Calculated properties

| crystal | space group | method | result |
|---|---|---|---|
| Ca₂Os₂Al₂B | I4/mmm, tetragonal | r2SCAN meta-GGA | density 6.40 g/cm³; cohesive energy 5.22 eV/atom; states at Fermi level 0.49 per eV per atom |
| NaFe₂F₆ | P312, trigonal | r2SCAN+U | density 3.53 g/cm³; energy above competing phases 23 meV/atom |
| NpO₂(CO₃) | Imm2, orthorhombic | r2SCAN+rVV10 | density 5.92 g/cm³; energy above competing phases -86 meV/atom; cohesive energy 6.18 eV/atom |
| Mn₂CuAl | P4/nmm, tetragonal | r2SCAN+rVV10 | density 6.29 g/cm³; cohesive energy 3.89 eV/atom; states at Fermi level 0.49 per eV per atom |
| Lu₂ZnMnO₆ | P2₁/c, monoclinic | r2SCAN meta-GGA | density 8.84 g/cm³; energy above competing phases 10 meV/atom; cohesive energy 5.94 eV/atom |
| RbCoCl₃ (rubidium cobalt trichloride) | P6₃/mmc, hexagonal | r2SCAN+rVV10 | density 3.42 g/cm³; energy above competing phases -22 meV/atom; cohesive energy 3.56 eV/atom |
| LiSbF4 | I41/a | r2SCAN+rVV10 | density 4.63 g/cm³; energy above competing phases 91 meV/atom; cohesive energy 3.99 eV/atom |
| CuMnCl4 | C2/c | r2SCAN meta-GGA | density 3.16 g/cm³; energy above competing phases 17 meV/atom; cohesive energy 3.22 eV/atom |
| ScBN2 | R-3m | r2SCAN meta-GGA | density 2.96 g/cm³; energy above competing phases 226 meV/atom; cohesive energy 6.50 eV/atom |
| FeRhF6 | R-3 | r2SCAN+U | density 4.67 g/cm³; energy above competing phases 22 meV/atom |
| MnFe3Co | P4/mmm | r2SCAN meta-GGA | density 7.99 g/cm³; cohesive energy 4.44 eV/atom; states at Fermi level 0.47 per eV per atom |
| Rb₂MnS₆ | R3̄, rhombohedral | r2SCAN meta-GGA | density 3.35 g/cm³; energy above competing phases 51 meV/atom; cohesive energy 3.27 eV/atom |